Calculated properties

ordered RuPSe0.5S0.5 [P-1] (ordering with P-1 symmetry, 57% of pairs unlike) was studied in DFT-HSE06, where its energy relative to the P-1 ordering with 36% unlike pairs equals 5.144 meV atom⁻¹.